Simulation summary

ThCr2Si2-type SrCo₂Si₂, (116) facet, non-spin-polarized
functional: DFT (PBEsol)
surface formation energy: 1.6 J/m^2

ThRu₂Ge₂ in I4/mmm, #139, (001) facet
functional: r2SCAN meta-GGA
surface formation energy: 1.3 J/m^2

W2Ge3Si in P-4m2, (001) surface
functional: r2SCAN meta-GGA
surface formation energy: 1.8 J/m^2

Co2TaAl in P4/mmm, (101) surface
functional: r2SCAN meta-GGA
surface formation energy: 2.7 J/m^2

MoCd₇As₁₅Se in P1, #1, (101̄) facet
functional: r²SCAN+rVV10
surface formation energy: 0.4 J/m^2

Au₂SiS₃ in C222, #21, (110) facet
functional: r²SCAN+rVV10
remark: may be polar
surface formation energy: 0.5 J/m^2

RhPd₆Ag₇Zn₆ in Cm, #8, (401) facet
functional: r2SCAN meta-GGA
surface formation energy: 1.1 J/m^2

Mg₂RhBeB₅ in Pbam, #55, (231) facet
functional: r2SCAN meta-GGA
remark: perhaps lowered by a distortion
surface formation energy: 1.6 J/m^2

Ir₃PtP₂ in I4₁md, #109, (101) facet
functional: r2SCAN meta-GGA
surface formation energy: 1.7 J/m^2

GdHfO₂N in Pnma, #62, (100) facet
functional: r2SCAN meta-GGA
surface formation energy: 1.4 J/m^2

Ta₅Re₂Pt₂ in I4/mmm, #139, (001) facet
functional: r2SCAN meta-GGA
surface formation energy: 2.1 J/m^2

B2 ruthenium aluminide, (100) facet
functional: r2SCAN meta-GGA
surface formation energy: 2.8 J/m^2

La₂₇As₂₆I in Pm3̄m, #221, (111) facet
functional: r²SCAN+rVV10
remark: perhaps lowered by a distortion
surface formation energy: 0.8 J/m^2

RuOsTe₄ in P2₁/c, #14, (010) facet
functional: r²SCAN+rVV10
surface formation energy: 1.2 J/m^2

Na₂LiBa₄AgTe₄F₄ in P4̄m2, #115, (113) facet
functional: r²SCAN+rVV10
surface formation energy: 0.5 J/m^2

Ca3PI3 in I4132, (210) surface
functional: r2SCAN meta-GGA
surface formation energy: 0.4 J/m^2

Hf2In in P63/mmc, (20-23) surface
functional: r2SCAN meta-GGA
surface formation energy: 1.6 J/m^2

RbCu₃Te₂ in P3̄m1, #164, (101̄2) facet
functional: r2SCAN meta-GGA
surface formation energy: 0.2 J/m^2

pyrochlore Tl₂Ge₂O₇, (311) facet
functional: r2SCAN meta-GGA
remark: may be polar
surface formation energy: 1.3 J/m^2

ZrNiGe in Pnma, (210) surface, no spin
functional: r²SCAN+rVV10
surface formation energy: 2.1 J/m^2

Ag₈NbP₇N₁₆ in C2, #5, (101̄) facet
functional: r2SCAN meta-GGA
remark: may be polar
surface formation energy: 1.4 J/m^2

YPt₅Al in P4/mmm, #123, (113) facet
functional: r2SCAN meta-GGA
surface formation energy: 1.7 J/m^2

MgSi₂O₅ in P2/c, #13, (010) facet
functional: r2SCAN meta-GGA
surface formation energy: 0.8 J/m^2

Ca3GeTe4 in R3m, (11-23) surface
functional: r²SCAN+rVV10
remark: may be polar
surface formation energy: 0.6 J/m^2